First-principles data

formula  space group  theory  remark  result
Mo5S6  P-31c, no. 163  PBEsol  -  density 6.789 g/cm³; mean distance to the nearest neighbour 2.391 Å; lattice constant a 5.529 Å; lattice constant c 12.42 Å; mean distance from the Mo site to its 6 nearest neighbours 2.429 Å
C26H18Se2  P-1, no. 2  r2SCAN+rVV10  doubtful  electron effective mass 7.36 electron masses